Computed values

* HfNi$_2$Si$_2$ (I4/mmm): r2SCAN meta-GGA reflectance (450 nm) 40 %, reflectance (550 nm) 44 %, reflectance (633 nm) 42 %, reflectance (650 nm) 42 %